Relaxed structures from a DFT study of C on O's site next to Si on Hf's site in HfO2 (Pca21); at a 4-fold site of O

They can include metastable forms, forms that only their symmetry keeps from distorting, and reference structures, such as a clean host or a free molecule. Many lattices were held, and may come from another functional. Learned potentials proposed many of the starting structures, and made any amorphous part.

A supercell with the defect (1 C, 31 Hf, 63 O and 1 Si atoms, charge +4), relaxed in r2SCAN:
96
Lattice="10.4922 0 0 0 5.0301 10.1176 5.2461 -10.0602 0" pbc="T T T"
Hf 10.682 -8.922 0.032
Hf 5.432 -3.839 0.015
Hf 5.426 -8.896 0.067
Hf 7.993 -6.213 0.056
Hf 2.785 -1.09 0.138
O 11.86 -5.256 1.147
O 3.979 -4.813 1.219
O 6.627 -5.19 1.288
O 9.253 -4.847 1.282
O 6.643 -0.193 1.271
O 4.04 0.211 1.336
O 9.253 0.171 1.255
O 1.404 -0.182 1.482
O 13.835 -7.202 1.74
O 5.982 -7.859 1.82
O 11.215 -7.887 1.789
O 11.143 -2.886 1.778
O 5.931 -2.843 1.808
O 8.536 -2.184 1.758
O 8.556 -7.192 1.86
O 3.362 -2.158 1.853
Hf 12.928 -3.878 2.372
Hf 5.063 -6.159 2.466
Hf 10.33 -6.202 2.509
Hf 10.206 -1.246 2.507
Hf 7.715 1.187 2.529
Hf 7.685 -3.851 2.57
Hf 5.111 -1.147 2.572
Hf 2.5 1.242 2.626
O 11.703 -5.099 3.747
O 6.454 -5.257 3.807
O 9.056 -4.89 3.809
O 3.806 -4.706 3.765
O 6.502 -0.162 3.828
O 9.116 0.239 3.831
O 3.845 0.111 3.916
O 14.988 -7.076 4.239
O 12.254 -2.63 4.192
O 11.579 -0.513 4.163
O 12.401 -7.798 4.268
O 9.743 -7.251 4.271
O 9.668 -2.272 4.257
O 7.12 -2.86 4.353
O 1.803 2.057 4.394
O 4.603 -2.111 4.471
C 12.399 -1.411 4.554
Hf 8.019 -6.26 5.035
Hf 13.273 -6.107 4.992
Hf 5.447 -3.92 5.088
Hf 10.547 -3.899 5.06
Hf 8.077 -1.188 5.094
Hf 5.514 1.252 5.065
Hf 10.449 1.441 5.221
Si 3.58 -1.113 5.306
O 11.906 -5.185 6.3
O 9.261 -4.859 6.337
O 14.508 -4.893 6.321
O 4.154 0.093 6.317
O 6.641 -5.291 6.358
O 6.773 -0.163 6.38
O 9.508 0.001 6.353
O 8.819 2.635 6.596
O 11.26 -2.779 6.736
O 3.418 -2.133 6.723
O 6.049 2.219 6.838
O 3.426 2.839 6.758
O 5.966 -2.93 6.899
O 8.571 -2.257 6.895
O 0.863 2.082 6.962
Hf 12.968 -3.814 7.535
Hf 10.344 -6.189 7.584
Hf 15.578 -6.213 7.619
Hf 7.688 -3.914 7.633
Hf 7.751 1.188 7.629
Hf 10.273 -1.337 7.741
Hf 5.218 -1.237 7.695
Hf 2.656 1.451 7.954
O 11.771 -0.126 8.61
O 11.721 -5.213 8.839
O 14.335 -4.858 8.816
O 9.112 -4.867 8.908
O 6.498 -0.183 8.91
O 3.916 0.111 8.855
O 9.063 0.139 8.883
O 6.467 -5.278 8.957
O 4.336 2.707 9.222
O 12.342 -2.817 9.277
O 7.095 2.225 9.337
O 9.705 2.796 9.312
O 7.143 -2.872 9.405
O 4.523 -2.243 9.376
O 9.746 -2.196 9.502
O 1.874 2.199 9.614
Hf 13.286 -1.214 10.067
Hf 10.592 1.129 10.084
Hf 8.019 3.887 10.091

A supercell with the defect (1 C, 31 Hf, 63 O and 1 Si atoms, charge +4), relaxed in HSE06:
96
Lattice="10.4922 0 0 0 5.0301 10.1176 5.2461 -10.0602 0" pbc="T T T"
Hf 10.677 -8.915 0.037
Hf 5.426 -3.836 0.024
Hf 5.42 -8.881 0.078
Hf 7.99 -6.213 0.061
Hf 2.775 -1.083 0.152
O 11.87 -5.242 1.152
O 3.983 -4.82 1.224
O 6.632 -5.178 1.292
O 9.261 -4.858 1.286
O 6.652 -0.18 1.274
O 4.048 0.204 1.339
O 9.261 0.16 1.255
O 1.412 -0.165 1.486
O 13.848 -7.215 1.721
O 8.545 -2.194 1.748
O 11.225 -7.874 1.774
O 5.994 -7.842 1.806
O 8.564 -7.201 1.85
O 11.151 -2.875 1.772
O 5.939 -2.832 1.798
O 3.368 -2.166 1.839
Hf 12.928 -3.877 2.38
Hf 5.064 -6.16 2.473
Hf 10.327 -6.207 2.518
Hf 10.203 -1.252 2.511
Hf 7.717 1.191 2.535
Hf 7.685 -3.847 2.581
Hf 5.115 -1.147 2.573
Hf 2.504 1.25 2.636
O 6.445 -5.25 3.814
O 11.692 -5.096 3.752
O 9.047 -4.903 3.818
O 3.795 -4.718 3.767
O 6.497 -0.154 3.829
O 9.11 0.228 3.831
O 3.846 0.103 3.915
O 14.971 -7.087 4.222
O 12.255 -2.642 4.195
O 9.663 -2.284 4.247
O 11.593 -0.533 4.156
O 12.391 -7.787 4.253
O 9.729 -7.268 4.259
O 7.119 -2.854 4.346
O 1.786 2.063 4.387
O 4.604 -2.124 4.451
C 12.405 -1.425 4.544
Hf 8.019 -6.269 5.049
Hf 13.272 -6.109 4.995
Hf 5.451 -3.918 5.095
Hf 10.543 -3.901 5.07
Hf 8.086 -1.192 5.102
Hf 5.521 1.254 5.069
Hf 10.434 1.458 5.244
Si 3.593 -1.124 5.293
O 11.917 -5.176 6.304
O 9.271 -4.874 6.345
O 14.519 -4.907 6.322
O 9.543 -0.02 6.344
O 4.194 0.062 6.304
O 6.653 -5.279 6.366
O 6.804 -0.144 6.384
O 8.837 2.612 6.576
O 11.26 -2.778 6.735
O 3.427 -2.146 6.706
O 6.062 2.236 6.825
O 3.438 2.819 6.751
O 5.978 -2.916 6.885
O 8.584 -2.266 6.886
O 0.873 2.105 6.957
Hf 12.965 -3.808 7.536
Hf 10.342 -6.195 7.594
Hf 15.579 -6.207 7.632
Hf 7.689 -3.904 7.641
Hf 7.745 1.202 7.645
Hf 10.278 -1.342 7.747
Hf 5.217 -1.243 7.701
Hf 2.651 1.467 7.978
O 11.753 -0.103 8.622
O 11.704 -5.202 8.845
O 14.314 -4.869 8.815
O 9.095 -4.878 8.914
O 6.484 -0.17 8.914
O 3.897 0.103 8.852
O 9.052 0.131 8.884
O 6.449 -5.257 8.965
O 4.314 2.69 9.209
O 12.324 -2.799 9.26
O 7.072 2.241 9.328
O 9.681 2.781 9.293
O 7.124 -2.852 9.389
O 4.505 -2.253 9.358
O 9.727 -2.208 9.49
O 1.849 2.228 9.604
Hf 13.281 -1.217 10.074
Hf 10.586 1.133 10.092
Hf 8.013 3.888 10.096

A supercell with the defect (1 C, 31 Hf, 63 O and 1 Si atoms, charge +4), relaxed in PBEsol:
96
Lattice="10.4922 0 0 0 5.0301 10.1176 5.2461 -10.0602 0" pbc="T T T"
Hf 10.683 -8.925 0.03
Hf 5.434 -3.84 0.009
Hf 5.425 -8.896 0.065
Hf 7.991 -6.213 0.054
Hf 2.783 -1.081 0.144
O 11.857 -5.259 1.153
O 3.974 -4.809 1.219
O 6.624 -5.187 1.289
O 9.25 -4.846 1.287
O 6.642 -0.194 1.276
O 4.038 0.216 1.343
O 9.25 0.173 1.261
O 1.401 -0.179 1.485
O 13.834 -7.201 1.735
O 5.985 -7.855 1.812
O 11.216 -7.888 1.784
O 11.138 -2.888 1.781
O 5.931 -2.841 1.799
O 8.534 -2.183 1.754
O 8.555 -7.189 1.859
O 3.364 -2.154 1.851
Hf 12.923 -3.876 2.368
Hf 5.058 -6.156 2.46
Hf 10.329 -6.201 2.507
Hf 10.202 -1.245 2.507
Hf 7.714 1.186 2.528
Hf 7.682 -3.851 2.569
Hf 5.11 -1.145 2.571
Hf 2.494 1.248 2.63
O 6.453 -5.259 3.808
O 11.703 -5.101 3.751
O 9.057 -4.889 3.812
O 3.805 -4.704 3.765
O 6.504 -0.163 3.833
O 9.114 0.24 3.84
O 3.847 0.117 3.921
O 14.981 -7.072 4.227
O 12.253 -2.639 4.186
O 11.573 -0.515 4.159
O 12.399 -7.797 4.262
O 9.738 -7.254 4.264
O 9.666 -2.271 4.257
O 7.12 -2.862 4.351
O 1.791 2.059 4.396
O 4.608 -2.115 4.461
C 12.394 -1.416 4.551
Hf 8.018 -6.262 5.03
Hf 13.272 -6.103 4.984
Hf 5.448 -3.924 5.084
Hf 10.546 -3.901 5.058
Hf 8.079 -1.186 5.093
Hf 5.515 1.252 5.063
Hf 10.434 1.456 5.239
Si 3.58 -1.11 5.305
O 11.905 -5.185 6.303
O 9.26 -4.859 6.34
O 14.506 -4.899 6.325
O 4.168 0.095 6.329
O 6.643 -5.293 6.36
O 6.774 -0.166 6.387
O 9.501 0.002 6.366
O 8.84 2.621 6.574
O 11.263 -2.779 6.731
O 3.424 -2.139 6.728
O 3.434 2.835 6.747
O 6.062 2.223 6.832
O 5.969 -2.935 6.894
O 8.577 -2.258 6.894
O 0.872 2.088 6.973
Hf 12.967 -3.815 7.532
Hf 10.344 -6.19 7.577
Hf 15.58 -6.211 7.619
Hf 7.689 -3.915 7.63
Hf 7.756 1.185 7.624
Hf 10.276 -1.341 7.746
Hf 5.221 -1.241 7.693
Hf 2.667 1.467 7.976
O 11.771 -0.116 8.624
O 11.723 -5.216 8.842
O 14.338 -4.856 8.821
O 9.116 -4.87 8.912
O 6.501 -0.182 8.914
O 3.919 0.107 8.86
O 9.062 0.136 8.89
O 6.468 -5.279 8.961
O 4.315 2.693 9.201
O 12.334 -2.814 9.269
O 7.089 2.227 9.328
O 9.697 2.792 9.304
O 7.141 -2.873 9.398
O 4.519 -2.244 9.375
O 9.741 -2.198 9.503
O 1.866 2.207 9.632
Hf 13.284 -1.212 10.064
Hf 10.591 1.126 10.083
Hf 8.02 3.888 10.088

A supercell with the defect (1 C, 31 Hf, 63 O and 1 Si atoms, charge +4), relaxed in RPBE:
96
Lattice="10.4922 0 0 0 5.0301 10.1176 5.2461 -10.0602 0" pbc="T T T"
Hf 10.687 -8.929 0.024
Hf 8 -6.213 0.045
Hf 5.442 -3.837 0.003
Hf 5.435 -8.911 0.055
Hf 2.797 -1.099 0.123
O 11.849 -5.278 1.136
O 3.974 -4.804 1.211
O 6.621 -5.206 1.28
O 9.244 -4.832 1.273
O 6.63 -0.214 1.264
O 4.028 0.223 1.335
O 9.242 0.186 1.253
O 1.395 -0.205 1.478
O 5.965 -7.885 1.845
O 11.199 -7.909 1.81
O 13.816 -7.182 1.764
O 5.919 -2.861 1.825
O 11.134 -2.901 1.784
O 8.523 -2.168 1.769
O 8.544 -7.177 1.876
O 3.356 -2.145 1.87
Hf 12.93 -3.88 2.356
Hf 5.062 -6.16 2.457
Hf 10.333 -6.198 2.497
Hf 10.207 -1.244 2.499
Hf 7.714 1.182 2.519
Hf 7.684 -3.855 2.558
Hf 5.107 -1.149 2.57
Hf 2.495 1.236 2.614
O 11.718 -5.107 3.739
O 6.465 -5.269 3.798
O 9.069 -4.877 3.797
O 3.818 -4.688 3.76
O 6.514 -0.176 3.823
O 9.127 0.25 3.826
O 3.849 0.124 3.921
O 12.267 -2.625 4.197
O 11.564 -0.5 4.18
O 12.417 -7.818 4.287
O 9.763 -7.227 4.29
O 15.01 -7.058 4.262
O 9.67 -2.263 4.265
O 7.126 -2.874 4.366
O 1.828 2.038 4.41
O 4.61 -2.092 4.502
C 12.393 -1.402 4.569
Hf 8.019 -6.255 5.019
Hf 13.271 -6.105 4.985
Hf 10.549 -3.901 5.047
Hf 5.443 -3.925 5.079
Hf 8.068 -1.186 5.082
Hf 5.509 1.248 5.057
Hf 10.463 1.425 5.198
Si 3.562 -1.089 5.322
O 6.625 -5.31 6.347
O 11.892 -5.197 6.294
O 14.489 -4.874 6.319
O 9.246 -4.837 6.328
O 4.089 0.15 6.338
O 6.729 -0.187 6.371
O 9.474 0.019 6.353
O 8.795 2.663 6.622
O 11.26 -2.782 6.734
O 3.398 -2.102 6.752
O 3.403 2.87 6.775
O 5.942 -2.957 6.926
O 8.549 -2.239 6.911
O 6.03 2.198 6.853
O 0.845 2.046 6.971
Hf 12.97 -3.818 7.531
Hf 10.346 -6.183 7.573
Hf 15.576 -6.219 7.605
Hf 7.686 -3.923 7.625
Hf 7.751 1.174 7.608
Hf 10.27 -1.335 7.728
Hf 5.215 -1.234 7.684
Hf 2.658 1.423 7.914
O 11.798 -0.159 8.583
O 11.743 -5.226 8.827
O 14.362 -4.842 8.813
O 6.49 -5.307 8.948
O 9.133 -4.849 8.899
O 6.518 -0.2 8.901
O 3.941 0.124 8.859
O 9.08 0.153 8.875
O 4.376 2.742 9.249
O 12.367 -2.843 9.3
O 7.126 2.205 9.344
O 9.736 2.817 9.337
O 7.172 -2.904 9.433
O 4.549 -2.227 9.401
O 9.775 -2.174 9.516
O 1.915 2.157 9.622
Hf 13.293 -1.21 10.056
Hf 10.603 1.124 10.068
Hf 8.027 3.887 10.08
